First-principles data

* FeCo4Cu3 (Pmmm), +2% biaxial strain in the (100) plane: PET-OMat-S (machine-learned potential) energy relative to the unstrained cell 3.919 meV/atom, mean in-plane stress, positive in tension 2.465 GPa
* Cu3Ag3In2 (R-3m), +3% biaxial strain in the (10-10) plane, other dimensions held: r2SCAN (remark: doubtful) energy relative to the unstrained cell 18.43 meV/atom
* HgZn3STe3 (R3m), +1.5% biaxial strain in the (0001) plane: PBEsol energy relative to the unstrained cell 3.185 meV/atom, mean in-plane stress, positive in tension 1.302 GPa
* Li4HF3 (Pm-3m), +0.75% uniaxial strain along [111]: PET-MAD-S 1.6+D3(BJ) (machine-learned potential) energy relative to the unstrained cell 0.204 meV/atom, uniaxial stress, positive in tension 1.093 GPa